Crystal, Symmetry, Functional, Result
Cd2Fe2O7, "Fd-3m, cubic", DFT-HSE06, computed direct gap Eg^dir 0.87 eV
Tl2PbHfCl8, "P2/m, monoclinic", r2SCAN+rVV10, computed direct gap Eg^dir 3.11 eV; computed band gap with SOC 2.79 eV
Sr2SnTe4, Ama2, DFT-HSE06, computed direct gap Eg^dir 1.58 eV; computed band gap with SOC 1.34 eV; computed minimum direct band gap with spin-orbit coupling 1.51 eV
C12H6N2S4, "P2_1/c, monoclinic", DFT-HSE06, computed direct gap Eg^dir 2.44 eV; computed band gap with SOC 2.41 eV
Rb2ThMo3O12, C2/c, DFT-HSE06, computed direct gap Eg^dir 5.04 eV; computed band gap with SOC 5.04 eV; computed minimum direct band gap with spin-orbit coupling 5.04 eV
C5H7CdCl2NO2, P212121, DFT-HSE06, computed direct gap Eg^dir 4.59 eV; computed band gap with SOC 4.59 eV
Tl3TiOF5, "P1, triclinic", DFT-HSE06, computed direct gap Eg^dir 4.92 eV; computed band gap with SOC 4.60 eV; computed minimum direct band gap with spin-orbit coupling 4.76 eV
MgAm2(BO3)2, C2/m, DFT-HSE06, computed direct gap Eg^dir 1.65 eV